First-principles data

Q: What does DD-PBE0 on HSE06 geometries give for V_Ga–Ca_Ga in monoclinic Ga2O3 (charge -1, spin 1/2, on the Ga site with 4 O at a mean 1.84 Å and the Ga site with 6 O at a mean 2.00 Å, about C1 symmetry, nucleus: Ca with 7 O at 2.16 to 2.83 Å, part of the defect, 2.37 Å from the atom with the most spin)?
A: The eQV_zz/h for ⁴³Ca is -4.71 MHz and the atomic spin population (Voronoi partitioning) is 0.001 electrons.

Q: What does PBEsol on HSE06 geometries give for V_O–Ca_Zr in baddeleyite (ZrO2) (charge -1, spin 1/2, on the O site with 3 Zr at a mean 2.09 Å, about C1 symmetry, nucleus: Ca with 6 O at 2.19 to 2.36 Å, part of the defect, 4.06 Å from the atom with the most spin)?
A: The eQV_zz/h for ⁴³Ca is -4.65 MHz and the atomic spin population (Voronoi partitioning) is 0.107 electrons.